{"compound": "ordered Hf0.5Ti0.5NiGe2", "space_group": "P4mm", "method": "DFT (PBEsol)", "atomic volume [Å³/atom]": 15}
{"compound": "Sc2HfAu", "space_group": "P4/mmm", "method": "vdW-DF-cx", "electronic DOS in a window of about ±0.2 eV centered on the Fermi energy [states/eV per atom]": 1.105, "average v_F [10⁵ m/s]": 2.790}
{"compound": "CdSiO3", "space_group": "Ibam", "method": "r2SCAN meta-GGA", "E_form [eV/atom]": -2.2, "experiment": "CdSiO3 (phase not stated): formation enthalpy = -283.9 kcal/mol (298 K)"}
{"compound": "YHCl2", "space_group": "P6_3/mmc", "method": "rVV10", "ρ [g/cm^3]": 3.391, "⟨d_NN⟩ [Å]": 2.486, "a [Å]": 3.761, "c-axis lattice parameter [Å]": 12.86, "mean Y-site bond distance (CN = 3) [Å]": 2.171}
{"compound": "Ca2PdNiZn", "space_group": "Imm2", "system": "(001) plane strained biaxially by +3%", "method": "DFT (PBEsol)", "remark": "without LO-TO splitting", "maximum zone-center phonon frequency (no LO-TO splitting) [1/cm]": 206}
{"compound": "RuCuBi2O6", "space_group": "R3", "method": "DFT-LDA", "remark": "not the ground state; doubtful", "atomic volume [Å³/atom]": 12}
{"compound": "ordered Ba0.5Sr0.5O2", "space_group": "Cmmm", "method": "BEEF-vdW", "atomic volume [Å³/atom]": 16}
{"compound": "Na4RaP2", "space_group": "R-3m", "method": "DFT (PBEsol)", "electron effective mass m* [m_0]": 0.10}
{"compound": "KGaSe2", "space_group": "C2/c", "system": "(001) plane strained biaxially by +0.8%", "method": "DFT (PBEsol)", "remark": "without LO-TO splitting", "maximum zone-center phonon frequency (no LO-TO splitting) [1/cm]": 280}
{"compound": "aluminum antimonide", "space_group": "F-43m", "system": "(110)-plane biaxial strain: +1.5%, cell clamped out of plane", "method": "AM05", "elastic strain energy [meV atom⁻¹]": 5.040, "avg. in-plane stress (+ = tension) [GPa]": 1.773}
{"compound": "V2IrC", "space_group": "R-3m", "method": "PET-OMat-S (machine-learned potential)", "remark": "without LO-TO splitting", "maximum zone-center phonon frequency (no LO-TO splitting) [1/cm]": 720}
{"compound": "NaZn2GaO4", "space_group": "I-42m", "system": "+1% biaxial strain in the (110) plane", "method": "mTASK", "calculated band gap [eV]": 3.4}
{"compound": "YTiWIr2", "space_group": "I-4m2", "method": "PET-OMat-S (machine-learned potential)", "K_0 [GPa]": 166}
{"compound": "Mo2Sn3Pb", "space_group": "Fmm2", "method": "DFT (PBEsol)", "calculated band gap [eV]": 0.0}
{"compound": "IrPt2Sn", "space_group": "P4/mmm", "method": "HSE06 hybrid DFT", "calculated band gap [eV]": 0.0}
{"compound": "KF2", "space_group": "I4/mmm", "method": "r2SCAN meta-GGA", "lowest zone-centre optic mode frequency (negative when imaginary) [1/cm]": -82.93}
{"compound": "SrAu3Zn2", "space_group": "P6/mmm", "method": "HISS", "electronic DOS in a window of about ±0.2 eV centered on the Fermi energy [states/eV per atom]": 0.320}
{"compound": "CrO", "space_group": "P42/mmc", "method": "r2SCAN meta-GGA", "remark": "not the ground state", "atomic volume [Å³/atom]": 12}
{"compound": "CsNa2Bi", "space_group": "R-3m", "method": "PET-MAD-S 1.6 (machine-learned potential)", "E_form [eV/atom]": -0.5}
{"compound": "Sc4In2YN7", "space_group": "R3m", "method": "HSE06 hybrid DFT", "calculated band gap [eV]": 1.8}
{"compound": "RuPtGa2", "space_group": "P4/mmm", "method": "r2SCAN meta-GGA", "ρ [g/cm^3]": 12.88, "⟨d_NN⟩ [Å]": 2.635, "a [Å]": 4.202, "c-axis lattice parameter [Å]": 3.180, "mean Pt-site bond distance (CN = 8) [Å]": 2.635}
{"compound": "RuAu5", "space_group": "Cmmm", "method": "PET-OMat-S (machine-learned potential)", "G_VRH [GPa]": 25.38, "Young's modulus E in the Hill approximation [GPa]": 71.97, "Poisson's ratio (Hill)": 0.417, "longitudinal acoustic velocity (polycrystalline average) [km/s]": 3.215, "polycrystalline transverse sound velocity [km/s]": 1.210, "Debye characteristic temperature from elastic data [K]": 157.9}
{"compound": "ordered Ga0.4Al0.6P0.4Sb0.6", "space_group": "R3m", "system": "at a pressure of 1.5 GPa", "method": "PET-OMAD-S (machine-learned potential)", "lowest zone-centre optic mode frequency (negative when imaginary) [1/cm]": 34.01}
{"compound": "ZrAu", "space_group": "P4/mmm", "system": "at the lattice parameters of TiAu", "method": "DFT (PBEsol)", "ρ(300 K) [μΩ·cm]": 8}
{"compound": "rubidium hexafluorotitanate", "space_group": "Fm-3m", "method": "B3PW91", "calculated band gap [eV]": 7.5}
{"compound": "TiSn2Se6", "space_group": "C2/m", "method": "SCAN", "electronic DOS in a window of about ±0.2 eV centered on the Fermi energy [states/eV per atom]": 0.118}
{"compound": "Te4O4Se3S", "space_group": "Cm", "method": "HSE06+D3(BJ)", "E_form [eV/atom]": -0.4}
{"compound": "MgTaRuIr", "space_group": "F-43m", "method": "PBEsol+SOC", "calculated band gap [eV]": 0.0}
{"compound": "Sc3SeS2", "space_group": "Cmcm", "method": "SevenNet-l3i5 (machine-learned potential)", "polycrystalline transverse sound velocity [km/s]": 3.058, "Debye characteristic temperature from elastic data [K]": 382.7}
{"compound": "Ti2PdN", "space_group": "R3m", "method": "DFT-LDA", "electronic DOS in a window of about ±0.2 eV centered on the Fermi energy [states/eV per atom]": 0.790, "average v_F [10⁵ m/s]": 2.399}
{"compound": "RbCdYF6", "space_group": "P312", "method": "BEEF-vdW", "atomic volume [Å³/atom]": 21}
{"compound": "In4AsSb3", "space_group": "Pmm2", "method": "PET-OMat-S (machine-learned potential)", "atomic volume [Å³/atom]": 35}